Task: estimate the HSE06 result for an Al atom (bonded to 1 F at 1.73 Å and 3 O at 1.77 to 1.80 Å; bonded to the added F; 1.3 Å into the amorphous Al2O3 from the interface) at an O vacancy with added H and F (charge +2; 1.5 Å into the amorphous Al2O3 from the interface) in a stack of amorphous Al2O3 on an amorphous In3GaZn2O8 substrate (remark: one small model of the interface; includes a wider rearrangement of the stack).
Answer: net charge on Al from ground-state IAO population analysis 1.39 e

Task: estimate the HSE06 result for an Al atom (bonded to 4 O at 1.69 to 1.82 Å; 2.8 Å from the defect's centre; 4.0 Å into the amorphous Al2O3 from the interface) at an O vacancy with added N (charge +4; spin moment 1 μB; 1.5 Å into the amorphous Al2O3 from the interface) in a stack of amorphous Al2O3 on an amorphous InGaZnO4 substrate (remark: one small model of the interface; includes a wider rearrangement of the stack; an unsure alignment; atoms move off their sites).
Answer: net charge on Al from ground-state IAO population analysis 1.36 e